{"formula": "α-Al₂O₃", "case": "Pᵢ, using elemental reference phases for the atomic chemical potentials", "xc": "rev-vdW-DF2 with HSE06 band edges", "remark": "a lower state may be missing; not converged with the cell's size; an unsure finite-size correction; not checked against measurements", "defect formation energy E^f for a mid-gap Fermi level [eV]": 7.70, "most stable charge state with the Fermi level at midgap [e]": 3}
{"formula": "oxygen vacancy with 2 incorporated hydrogen atoms near the interface of amorphous HfO₂ on amorphous In₂O₃", "case": "5.4 Å into the a-HfO₂ from interface 1", "xc": "DFT-r2SCAN", "remark": "one site in one model; a nearby site is lower; a lower state of another sort isn't counted; a lower structure may be missing; the passivant doesn't stay bonded at the defect; not checked against measurements", "binding energy against dissociation into 2 free H atoms (positive = bound), at E_F = E_V of amorphous In₂O₃ [eV]": 8.62, "binding energy of 2 H relative to free atoms (positive = bound), with the Fermi level at midgap of amorphous In₂O₃ [eV]": 7.49, "−ΔE for the capture of 2 free H atoms, E_F at the CBM of a-In₂O₃ [eV]": 6.37}
{"formula": "AlH₂Br on Al-terminated Al₃Ti(110)", "xc": "detailed balance with unit sticking on rev-vdW-DF2", "remark": "this method missed its lab check on binding energies", "log10(k_d/s⁻¹) for desorption at 200 °C": -2.9, "log10(k_d/s⁻¹) for desorption at 300 °C": 0.6, "log10(k_d/s⁻¹) for desorption at 400 °C": 3.0}
{"formula": "gas-phase reaction Hf(CH2tBu)(NMe2)3 → Hf(NMe2)3 + CH2tBu", "xc": "a collision-limit estimate on ωB97M(2)//PBE0-D3(BJ)", "remark": "not checked against measurements", "log10 of the upper-bound first-order rate constant (s⁻¹) in the high-pressure limit at 200 °C": -15.6, "log10 of the upper-bound first-order rate constant (s⁻¹) in the high-pressure limit at 300 °C": -9.3, "log10 of the upper-bound first-order rate constant (s⁻¹) in the high-pressure limit at 400 °C": -4.9}